Simulation summary

A (001)-oriented slab of Al (aluminium) (thickness ≈ 12 Å) was studied in DFT-PBEsol, where its work function φ equals 4.29 eV. Within DFT (r2SCAN), the (0001) surface plane of rhombohedral SrCa8Pd6 [R-3] (12.0 Å slab) is found to have a work function φ of 2.53 eV. Within DFT (r2SCAN), a (100)-oriented slab of Hf4Fe (approx. thickness 12 Å, Sc instead of the outermost Hf) is found to have a work function φ of 3.39 eV. A (100)-oriented slab of Co3PtNi2 (about 11 Å thick, orientation given in the ordered crystal's axes, with palladium in place of the outermost nickel) was studied in BEEF-vdW, where its work function φ equals 4.77 eV. Within DFT (r2SCAN), the (11-20) surface plane of trigonal Co3PdNi2 [P3m1] (3.8 Å slab) is found to have a work function φ of 4.37 eV. The (10-11) surface of Pd3S2 [R32] (13.1 Å film) was studied in DFT-PBEsol, where its work function φ equals 4.89 eV. Within rVV10, the (100) surface of Cs4PtO4 [I4/m] (8.5 Å film) is found to have a work function φ of 2.10 eV. The (010) surface plane of orthorhombic Nb3Pd [Cmmm] (8.7 Å slab) was studied in HSE12s, where its work function φ equals 4.26 eV. The (10-10) surface plane of hexagonal Cu11Al [P-62m] (3.8 Å slab) was studied in HSEsol, where its work function φ equals 4.43 eV. The (010) surface plane of monoclinic Mg2La3In4 [C2/m] (9.9 Å slab) was studied in hybrid DFT (HSE06), where its work function φ equals 3.43 eV. Within rev-vdW-DF2, the (100) surface of HfTa6Mo2 [C2/m] (9.8 Å film) is found to have a work function φ of 4.20 eV. Within WC, the (10-10) surface plane of trigonal Sc2Hf3N4 [P-3m1] (11.0 Å slab) is found to have a work function φ of 3.06 eV. Within DFT-PBEsol, a (010)-oriented slab of Mg2PtAg3O6 (thickness ≈ 14 Å, indexed as {11-20} in the underlying hexagonal cell) is found to have a work function φ of 4.81 eV. A sheet of AuBi2F12 [P-1] (2 layers) was studied in optB88-vdW (remark: doubtful: the cells may differ in a second way, such as a distortion that only some of them made, so their differences needn't come from the stated change), where its work function φ equals 9.90 eV. Within r2SCAN+rVV10, the (010) surface of Ni2AlP [P21/c] (13.6 Å film) is found to have a work function φ of 4.80 eV. Within BEEF-vdW, the (100) surface plane of tetragonal Nb8Ni [I4/mmm] (19.1 Å slab) is found to have a work function φ of 3.86 eV.